{"formula": "La3Mg2Au2Si4", "sg": "Immm", "xc": "r2SCAN", "absorptive part of the interband relative permittivity at 0.5 eV": 21, "absorptive part of the interband relative permittivity at 0.75 eV": 22, "absorptive part of the interband relative permittivity at 1 eV": 17, "absorptive part of the interband relative permittivity at 1.25 eV": 20, "absorptive part of the interband relative permittivity at 1.5 eV": 20, "absorptive part of the interband relative permittivity at 2 eV": 21}
{"formula": "PdAg2Al6", "sg": "Immm", "xc": "r2SCAN", "absorptive part of the interband relative permittivity at 3 eV": 23, "absorptive part of the interband relative permittivity at 5 eV": 4.5}
{"formula": "Y2TaIr4Ga3", "sg": "P-4m2", "xc": "r2SCAN", "absorptive part of the interband relative permittivity at 0.5 eV": 40, "absorptive part of the interband relative permittivity at 0.75 eV": 44, "absorptive part of the interband relative permittivity at 1 eV": 29, "absorptive part of the interband relative permittivity at 1.25 eV": 22, "absorptive part of the interband relative permittivity at 1.5 eV": 26, "absorptive part of the interband relative permittivity at 2 eV": 18}
{"formula": "TaRu2P", "sg": "Cmcm", "xc": "r2SCAN", "absorptive part of the interband relative permittivity at 3 eV": 25, "absorptive part of the interband relative permittivity at 5 eV": 11}
{"formula": "antiperovskite Yb3SnO", "sg": "Pm-3m", "xc": "r2SCAN", "absorptive part of the interband relative permittivity at 0.5 eV": 21, "absorptive part of the interband relative permittivity at 0.75 eV": 19, "absorptive part of the interband relative permittivity at 1 eV": 16, "absorptive part of the interband relative permittivity at 1.25 eV": 17, "absorptive part of the interband relative permittivity at 1.5 eV": 17, "absorptive part of the interband relative permittivity at 2 eV": 11}
{"formula": "LaPd7P2", "sg": "I4/mmm", "xc": "r2SCAN", "absorptive part of the interband relative permittivity at 0.5 eV": 37, "absorptive part of the interband relative permittivity at 0.75 eV": 29, "absorptive part of the interband relative permittivity at 1 eV": 23, "absorptive part of the interband relative permittivity at 1.25 eV": 14, "absorptive part of the interband relative permittivity at 1.5 eV": 14, "absorptive part of the interband relative permittivity at 2 eV": 17}
{"formula": "Sc2OsRh", "sg": "Fm-3m", "xc": "r2SCAN", "absorptive part of the interband relative permittivity at 3 eV": 11, "absorptive part of the interband relative permittivity at 5 eV": 14}
{"formula": "SrCu8As4", "sg": "I4/m", "xc": "r2SCAN", "absorptive part of the interband relative permittivity at 0.5 eV": 41, "absorptive part of the interband relative permittivity at 0.75 eV": 14, "absorptive part of the interband relative permittivity at 1 eV": 11, "absorptive part of the interband relative permittivity at 1.25 eV": 14, "absorptive part of the interband relative permittivity at 1.5 eV": 15, "absorptive part of the interband relative permittivity at 2 eV": 13}
{"formula": "Ba2Mg3Ga2", "sg": "C2/m", "xc": "r2SCAN", "absorptive part of the interband relative permittivity at 3 eV": 13, "absorptive part of the interband relative permittivity at 5 eV": 3.0}
{"formula": "TiNbVAl", "sg": "F-43m", "xc": "r2SCAN", "absorptive part of the interband relative permittivity at 3 eV": 26, "absorptive part of the interband relative permittivity at 5 eV": 8.5}
{"formula": "RbAcPd6O8", "sg": "Pm-3", "xc": "r2SCAN", "absorptive part of the interband relative permittivity at 3 eV": 6.8, "absorptive part of the interband relative permittivity at 5 eV": 5.0}
{"formula": "LaMg3Sn2", "sg": "C2/m", "xc": "r2SCAN", "absorptive part of the interband relative permittivity at 0.5 eV": 57, "absorptive part of the interband relative permittivity at 0.75 eV": 41, "absorptive part of the interband relative permittivity at 1 eV": 25, "absorptive part of the interband relative permittivity at 1.25 eV": 23, "absorptive part of the interband relative permittivity at 1.5 eV": 24, "absorptive part of the interband relative permittivity at 2 eV": 22}